Computed values

| Formula | Symmetry | Case | Functional | Remark | Result |
|---|---|---|---|---|---|
| m-hafnium(IV) oxide | - | vanadium atom occupying a hafnium lattice site, charge +2, spin 1/2, about C1 symmetry, nucleus: O with 1 V at 1.73 Å and 2 Hf at 2.25 to 2.44 Å, 2.58 Å from the atom with the most spin | DFT-HSE06 | a lower, rearranged state exists | ¹⁷O isotropic hyperfine coupling constant -5.48 MHz; axial component of the ¹⁷O hyperfine tensor, (A∥ − A$_{iso}$)/2 -4.89 MHz; eQV_zz/h at the ¹⁷O nucleus -1.83 MHz; η 0.66; local spin population from Voronoi analysis 0.027 electrons; atomic s spin population ρ$_{s}$ (PAW sphere) 0.001 electrons |
| theta-aluminum(III) oxide | C2/m | hafnium atom occupying an aluminum lattice site, charge 0, spin 1/2, on the Al site with 6 O at a mean 1.93 Å, about Cs symmetry, nucleus: O with 3 Al at 1.78 to 1.84 Å, 3.15 Å from the atom with the most spin | r²SCAN on HSE06 geometries | in a test radical the isotropic part was over 25% off the all-electron value | ¹⁷O isotropic hyperfine coupling constant -104 MHz; axial component of the ¹⁷O hyperfine tensor, (A∥ − A$_{iso}$)/2 -9.67 MHz |
| HfZrO4 | Pc | Sr on Hf's site next to Ta on Hf's site, polar orthorhombic phase, Hf and Zr in alternate (001) planes, charge -2, spin 1/2, about C1 symmetry, nucleus: O with 1 Ta at 2.02 Å, 2 Zr at 2.09 to 2.19 Å and 1 Sr at 2.48 Å, 2.02 Å from the atom with the most spin | PBEsol on HSE06 geometries | - | ¹⁷O isotropic hyperfine coupling constant 2.62 MHz; axial component of the ¹⁷O hyperfine tensor, (A∥ − A$_{iso}$)/2 -1.83 MHz; eQV_zz/h at the ¹⁷O nucleus 1.25 MHz; local spin population from Voronoi analysis 0.021 electrons |
| monoclinic zirconium(IV) oxide | - | yttrium–magnesium complex (Y$_\text{Zr}$–Mg$_\text{Zr}$), charge 0, spin 1/2, about C1 symmetry, nucleus: O with 1 O at 1.32 Å, 1 Zr at 2.28 Å and 1 Y at 2.40 Å, 1.32 Å from the atom with the most spin | PBEsol on HSE06 geometries | - | ¹⁷O isotropic hyperfine coupling constant -20.5 MHz; axial component of the ¹⁷O hyperfine tensor, (A∥ − A$_{iso}$)/2 -60.5 MHz; local spin population from Voronoi analysis 0.349 electrons |
| tetragonal germanium(IV) oxide | - | silicon–gallium complex (Si$_\text{Ge}$–Ga$_\text{Ge}$), charge +1, spin 1, about Cs symmetry, nucleus: O with 2 Ge at 1.86 to 1.87 Å and 1 Ga at 1.93 Å, 2.7 Å from the atom with the most spin, mean of 2 alike | PBEsol on HSE06 geometries | not a gapped ground state in this method | ¹⁷O isotropic hyperfine coupling constant -0.13 MHz; axial component of the ¹⁷O hyperfine tensor, (A∥ − A$_{iso}$)/2 -2.73 MHz; eQV_zz/h at the ¹⁷O nucleus 6.71 MHz; local spin population from Voronoi analysis 0.039 electrons |
| periclase (magnesium monoxide) | - | titanium–nitrogen complex (Ti$_\text{Mg}$–N$_\text{O}$), charge +2, spin 1/2, about C2v symmetry, nucleus: O with 6 Mg at 2.05 to 2.11 Å, 3.05 Å from the atom with the most spin, mean of 4 alike | DD-PBE0 on HSE06 geometries | - | ¹⁷O isotropic hyperfine coupling constant -0.32 MHz; axial component of the ¹⁷O hyperfine tensor, (A∥ − A$_{iso}$)/2 -1.25 MHz; eQV_zz/h at the ¹⁷O nucleus 0.17 MHz; local spin population from Voronoi analysis 0.005 electrons |